Simulation summary

Task: estimate the r2SCAN+rVV10 result for the band of the rock of CH3 bonded to Si (mixed with the antisymmetric Si-C stretch of CH3 bonded to Si; the 2nd highest in wavenumber of 3 such; 2 modes per cell) at the reacting site after the step O-H* + SiMe3(NMe2) → O-SiMe3* + HNMe2 on α-quartz SiO2(10-10) with 7.6 vicinal silanols per nm² (1.3 nm² cell) (remark: not checked against measurements; the product may have lower forms).
Answer: absolute IR intensity A per cell (E-field perpendicular to the surface) 1.2 km/mol

Q: What does rev-vdW-DF2 give for the band of the up-and-down vibration of H bonded to three Ru (one mode per cell) at the reacting site after the step MeOH → OMe* + H* (MeOH dissociates at a bond to H) on Ru(0001), with a quarter layer of O in hcp hollows (2×2) (1.0 nm² cell) (remark: not checked against measurements; the product may have lower forms)?
A: The absolute IR intensity A per cell (E-field perpendicular to the surface) is 0.8 km/mol.